First-principles data

Task: estimate the r²SCAN+rVV10 result for the (11-22) facet of hexagonal Zr5Sn3C (space group P63/mcm).
Answer: surface energy σ 1.8 J/m^2

Task: estimate the r²SCAN+rVV10 result for the (310) facet of cubic Sc3HgN (space group Pm-3m).
Answer: surface energy σ 2.1 J/m^2

Task: estimate the r2SCAN result for the (111) facet of zincochromite (ZnCr2O4).
Answer: surface energy σ 2.1 J/m^2

Task: estimate the r²SCAN+rVV10 result for the (111) facet of Cs2AgBiCl6 double perovskite (remark: may be polar).
Answer: surface energy σ 0.5 J/m^2

Task: estimate the r²SCAN+rVV10 result for the (11-21) facet of hexagonal SrAl5 (space group P6/mmm).
Answer: surface energy σ 0.9 J/m^2

Q: What does r2SCAN give for the (131) facet of orthorhombic CsCdAuS2 (space group Cmme)?
A: The surface energy σ is 0.3 J/m^2.

Q: What does r2SCAN give for the (01-1) facet of triclinic Ca16HfGe15O48 (space group P-1)?
A: The surface energy σ is 1.4 J/m^2.

Task: estimate the r²SCAN+U+rVV10 result for the (20-1) facet of monoclinic Hf4VO8 (space group C2/m).
Answer: surface energy σ 0.7 J/m^2

Q: What does r²SCAN+rVV10 give for the (131) facet of monoclinic Y6GaTe3S2 (space group C2/m)?
A: The surface energy σ is 0.8 J/m^2.

Task: estimate the r2SCAN result for the (10-10) facet of trigonal Ba8Pt8WTe7O48 (space group P312) (remark: may be polar).
Answer: surface energy σ 1.2 J/m^2

Task: estimate the r2SCAN result for the (010) facet of orthorhombic YMg2Pt (space group Cmcm).
Answer: surface energy σ 1.0 J/m^2

Q: What does r2SCAN give for the (211) surface of TiPtZn2 (space group Fm-3m)?
A: The surface energy σ is 1.4 J/m^2.

Q: What does r²SCAN+U give for the (100) surface of VO2(B) (space group C2/m)?
A: The surface energy σ is 0.7 J/m^2.

Task: estimate the r2SCAN result for the (110) facet of tetragonal Ti3Mn2Rh (space group P4/mmm).
Answer: surface energy σ 2.1 J/m^2

Task: estimate the r2SCAN result for the (20-1) facet of monoclinic Li2Al2Se3S (space group C2).
Answer: surface energy σ 0.6 J/m^2

Q: What does r2SCAN give for the (10-2) facet of monoclinic Ni4SnGe3 (space group P21/m) (NM calculation)?
A: The surface energy σ is 1.4 J/m^2.

Q: What does r2SCAN give for the (123) facet of tetragonal SrAu2O4 (space group I41/a) (remark: may be polar)?
A: The surface energy σ is 1.6 J/m^2.

Q: What does r²SCAN+D4 give for the (111) surface of Y4As3 (space group I-43d)?
A: The surface energy σ is 1.2 J/m^2.

Q: What does r²SCAN+rVV10 give for the (310) facet of monoclinic Nb3Mo7 (space group C2/m)?
A: The surface energy σ is 3.4 J/m^2.

Task: estimate the r2SCAN result for the (013) facet of orthorhombic Ca2Zn5Si (space group Amm2).
Answer: surface energy σ 1.0 J/m^2

Task: estimate the r2SCAN result for the (081) surface of Th5Cu6 (space group Cmmm).
Answer: surface energy σ 1.3 J/m^2

Task: estimate the PBEsol result for the (021) facet of orthorhombic YSc2Mg2 (space group Cmcm).
Answer: surface energy σ 1.1 J/m^2

Q: What does r2SCAN give for the (11-2) facet of monoclinic CaTi2F10 (space group C2/m)?
A: The surface energy σ is 0.2 J/m^2.

Task: estimate the r2SCAN result for the (103) facet of tetragonal LaAl4 (space group I4/mmm).
Answer: surface energy σ 0.8 J/m^2

Task: estimate the r²SCAN+rVV10 result for the (111) facet of tetragonal Cu2SBr (space group I-42d).
Answer: surface energy σ 0.5 J/m^2

Q: What does r2SCAN give for the (001) facet of tetragonal FeNi3Be2 (space group P4/mmm)?
A: The surface energy σ is 2.8 J/m^2.

Task: estimate the r2SCAN result for the (001) facet of monoclinic Ni2Co3O8 (space group C2/m).
Answer: surface energy σ 1.0 J/m^2

Q: What does r2SCAN give for the (001) facet of tetragonal CaMnFeGe2 (space group I-4m2)?
A: The surface energy σ is 1.1 J/m^2.

Task: estimate the r2SCAN result for the (10-17) facet of rhombohedral Co3Os4 (space group R-3m).
Answer: surface energy σ 2.4 J/m^2

Q: What does r2SCAN give for the (001) facet of triclinic YIn3Al8Sb12 (space group P1)?
A: The surface energy σ is 0.6 J/m^2.

Q: What does r2SCAN give for the (100) facet of tetragonal Sc3AgN (space group I4/mcm)?
A: The surface energy σ is 1.7 J/m^2.

Q: What does r2SCAN give for the (110) surface of Zr4ZnSi (space group P4/mcc)?
A: The surface energy σ is 2.0 J/m^2.